[r²SCAN] Ce2Hf5N9 (No. 12): volume per atom = 13 Å3/atom
[r²SCAN] CeC (Fm-3m): volume per atom = 18 Å3/atom
[r²SCAN+U] Cs8Mo3O12(AsO4) (P21): volume per atom = 23 Å3/atom
[r²SCAN] Sc2Hf8Sn2N9 (No. 123): volume per atom = 14 Å3/atom
[r²SCAN] HfTiW2C4 (No. 186): volume per atom = 11 Å3/atom
[r²SCAN+rVV10] HfTiMoO7 (No. 11): volume per atom = 12 Å3/atom
[r²SCAN+rVV10] Ag2ThI6 (No. 12): volume per atom = 40 Å3/atom
[r²SCAN] Pd2AlTe (No. 129): volume per atom = 20 Å3/atom